Calculated properties

| formula | symmetry | system | theory | remark | result |
|---|---|---|---|---|---|
| interface-adjacent O vacancy for o-Hf0.5Zr0.5O2(100) on a-SiO2 | - | 5.7 Å into the amorphous SiO2 from interface 1, at a site bonded to 2 Si | HISS | one site in one model; includes a wider rearrangement of the stack; not converged with the cell's size; the same calculation in HSE06 missed its lab check | trap energy above the o-Hf0.5Zr0.5O2 valence band maximum, +2/0 transition 3.80 eV |
| distorted, bare (100) slab of cubic TaN | - | surface Ta atom (bonded to 5 N, and to Si of the adsorbate; 0.6 Å below the adsorbate-free surface's top heavy atom) beside reacted SiMe3Cl (split into C3H9Si (on Ta) and Cl (on Ta)), coverage 0.65 per nm² | PBEsol ΔSCF on r²SCAN+rVV10 geometries | its lab check passed, but had no case like this; the thin slab distorts; the surface is metastable, as it has a lower form; the slab is probably too thin, so it may be 0.4 eV off; its calibration, in a metal, may not carry over; other products may be lower | Ta 4f7/2 BE (vs. EF, one-point calibration to experiment) 23.48 eV |
| gas-phase oxidative addition MoCp(CO)(NO) + H2 → MoH2Cp(CO)(NO) | - | - | r²SCAN-D4 on a saddle from the learned potential OrbMol-v2 | not checked against measurements; DFT didn't confirm this saddle | TS electronic energy relative to the isolated reactants (singlet surface, step 1 of 2) -1.3 kJ mol⁻¹; TS electronic energy relative to the isolated reactants (singlet surface, step 2 of 2) -117.4 kJ mol⁻¹ |
| YPt2Si2 | P4/nmm | r2SCAN structure | r²SCAN with spin–orbit coupling | - | ρ₀λ product along a (constant mean free path approximation) 11.0 ×10⁻¹⁶ Ω m²; product of bulk resistivity and electron mean free path for current along c, with constant mean free path 27.9 ×10⁻¹⁶ Ω m²; product of bulk resistivity and electron mean free path ρ0λ (constant λ, conductivity averaged over directions) 13.8 ×10⁻¹⁶ Ω m² |
| one Bi atom on free-standing monolayer 1H-TaS2 with one S vacancy in the upper face | - | where it lands from above | rev-vdW-DF2 | - | electrons lost by Bi according to Bader charge analysis 0.30 e; site-projected moment of Bi (Hirshfeld scheme) 0.00 Bohr magnetons; total spin moment of the cell 0 Bohr magnetons; shortest Bi-Ta distance 3.05 Å |
| m-HfO2 | - | iron-for-hafnium substitution, net spin 5 μB at charge +1 and 4 μB at charge 0 | DD-r²SCAN | the spin is unsure; a lower electronic state was found; from an extrapolated curve; such values missed their lab check | energy released on relaxing charge state +1 from the equilibrium geometry of charge state 0 to its own 1.26 eV; dimensionless Huang–Rhys coupling constant S for the defect relaxing in charge state +1 from its charge 0 geometry 39 |
| w-Al0.67Sc0.33N with Zn at 12.5% of the metal sites and charge-balancing vacancies at 4.17% of the N sites | - | stress-free, one quasi-random Al26Sc16Zn6N46 cell, single domain | r²SCAN | the same calculation in r2SCAN+rVV10 missed its lab check | piezoelectric coefficient d33 24.4 pm/V; piezoelectric coefficient d31 -8.6 pm/V; piezoelectric coefficient d15 -2.5 pm/V; d33,f of a substrate-clamped film along the c axis 13.42 pm/V |
| silver atom replacing selenium in a free-standing 2H-MoSe2 monolayer | - | - | HSE | such sites, shapes and spins missed their lab check | spin magnetic moment per supercell, charge state +1 0.0 Bohr magnetons; minimum Ag–Mo distance for defect charge +1 2.85 Å; Ag Bader charge, charge state +1 0.11 e; spin magnetic moment per supercell, charge state 0 1 Bohr magnetons; minimum Ag–Mo distance for defect charge 0 2.83 Å; Ag Bader charge, charge state 0 0.09 e |